Calculated properties

monoclinic ZrO2 (P21/c), Hf on Zr's site next to Mg on Zr's site, charge -1, spin 1/2, about C1 symmetry, nucleus: Zr with 7 O at 2.03 to 2.25 Å, 2.2 Å from the atom with the most spin / PBEsol on HSE06 geometries (remark: this charge is never the stable one; the isotropic part lacks core polarization) / axial ⁹¹Zr hyperfine coupling b (A∥ = a + 2b): 0.44 MHz
α-aluminium oxide (R-3c), Zr–Zr complex (Zr<sub>Al</sub>–Zr<sub>Al</sub>), charge -1, spin 1/2, about Ci symmetry, nucleus: Zr with 6 O at 2.07 to 2.23 Å, part of the defect and with the most spin, mean of 2 alike / HSE06 (remark: hardly checked against measurements for such a metal; the orbital term is left out, and may be large; the isotropic part lacks core polarization) / axial ⁹¹Zr hyperfine coupling b (A∥ = a + 2b): 11.0 MHz